[the study of doping limits (r²SCAN+rVV10, against HSE06's band edges)] Bi₃AsTe₃ [R3m]: p-type pinning level E_pin − E_VBM = -0.17 eV, CBM energy minus n-type Fermi-level pinning energy = 0.46 eV
[r2SCAN meta-GGA] Al₂Si₂O₇ [C2/c], (111̄) surface plane: γ_surf = 1.1 J/m²
[r2SCAN meta-GGA] CeAgCd [P6₃/mmc]: total magnetic moment per atom = 0.0 μB per atom
[r²SCAN+U, scaled to measurement] Mg₂Cd₃Se₅ [I4̄m2]: Mn²⁺ luminescence energy from r2SCAN+U = 2.23 eV
[r2SCAN meta-GGA] ScMg₃Au₂ [Pmc2₁], (010) surface plane: γ_surf = 1.0 J/m²
[r2SCAN meta-GGA] Zr₂Ru [P4/mmm]: Wulff shape elongation = 1, Wulff shape flatness = 1.13, largest {hkl} Wulff area fraction = 41.3 %, weighted surface energy γ̄ (Wulff shape) = 1.89 J/m², E_f of a 5 nm nanoparticle = -0.168 eV/atom, degree of sphericity of the equilibrium crystal habit = 0.94
[r²SCAN+rVV10] Cd4BeSe5 [I-4]: effective hole mass mh* along the direction of smallest mass = 0.79 m0, hole effective mass in the heaviest direction = 0.86 m0, absolute VBM offset between spin channels = 0.00 eV, splitting between the top two valence bands at the VBM = 0.00 eV
[HSE06 hybrid DFT] SrZnAsF [P4/nmm]: average volume per atom = 19 Å3/atom
[r2SCAN meta-GGA] Ti₄VGe₃ [P3̄1m]: maximum on-site magnetic moment = 0.66 μB, saturation magnetic polarisation Js = 0.05 T, modulus of the electron spin polarization P(EF) = 0.00 %, energetic preference for ferromagnetism over the lowest-lying alternative ordering = 6 meV per magnetic atom
[r²SCAN+U] Pb₂CoWO₆ [C2/m]: total magnetic moment per atom = 0.0 μB per atom
[r²SCAN+rVV10] Nb₂Ni₅Te₆ [P1̄], (010) surface plane, no spin: γ_surf = 0.2 J/m²
[r2SCAN meta-GGA] Ag₂InGaS₄ [I4̄]: total magnetic moment per atom = 0.0 μB per atom
[HSE06, as a correction to r²SCAN] Y₂GeO₅ [C2/c], (201̄) surface plane, against: InP: ionisation energy calculated with HSE06 = 7.63 eV, HSE06 electron affinity = 1.83 eV
[r2SCAN meta-GGA] CePdAl [P6̄2m]: formation energy per atom = -0.8 eV/atom
[RPBE] MgIn₂ [I4/mmm], (103) surface plane (remark: relaxed again to a volume 9% larger than its try's): E_ads(H) from RPBE = 0.21 eV
[r²SCAN+rVV10] Ta₃Ru₅B₂ [P4/mbm]: calculated bandgap = 0.0 eV